Calculated properties

In the lab, N2 Sr3 (phase not stated) shows a formation enthalpy of -91.4 kcal/mol (298 K). At the GGA-PBEsol level, N2 Sr3 [C2/m] shows an E_form of -0.57 eV per atom.
Measurements on unstrained Hf1 O3 Sr1 (cubic perovskite, Pm-3m) find a band gap of 6.1 eV. According to TPSSh, Hf1 O3 Sr1 [R3̄] (+1% biaxial strain parallel to (0001)) has a calculated energy gap of 5.60 eV.